{"compound": "monoclinic SnMo₃Se₂Te₆", "space_group": "Cm", "method": "LDA", "electronic DOS in a window of about ±0.4 eV centered on the Fermi energy [states/eV per atom]": 0.360}
{"compound": "rhombohedral ZnCdGeSiO₆", "space_group": "R3", "system": "uniaxial [0001] strain of +1%", "method": "r²SCAN", "remark": "doubtful", "mh* (harmonic average over directions) [m_e]": 2.344}
{"compound": "wurtzite SiGe", "space_group": "P63mc", "method": "Tersoff (force field)", "Voigt–Reuss–Hill shear modulus [GPa]": 56.95, "VRH Young's modulus [GPa]": 140.0, "E − E(Pmc21) [meV atom⁻¹]": 1.98}
{"compound": "orthorhombic NbTi₃Si₄", "space_group": "Pmmm", "method": "LDA (VWN)", "electronic DOS in a window of about ±0.2 eV centered on the Fermi energy [states/eV per atom]": 0.590}
{"compound": "trigonal GeSe₂ (germanium diselenide)", "space_group": "P3̄m1", "method": "PBE+D3(BJ)", "atomic volume [Å^3/atom]": 22}
{"compound": "trigonal Hg₆SSe₂Te₃", "space_group": "P3m1", "system": "under +5.4% shear between [0001] and [11̄00]", "method": "r²SCAN", "mean nearest-neighbor separation [Å]": 2.706, "d_min(Te–first shell) [Å]": 2.794, "longest Te bond length in the first coordination shell [Å]": 2.847}
{"compound": "monoclinic TaNb₂CuAl₇", "space_group": "Cm", "method": "GGA-PBEsol", "atomic volume [Å^3/atom]": 16}
{"compound": "rhombohedral CdCl₂ (cadmium chloride)", "space_group": "R3̄m", "system": "under uniaxial strain of +1.5% in the [11̄00] direction, other dimensions fixed", "method": "LDA", "wavenumber of the lowest-lying optical phonon at the Brillouin zone centre (negative if imaginary) [cm-1]": 141.5}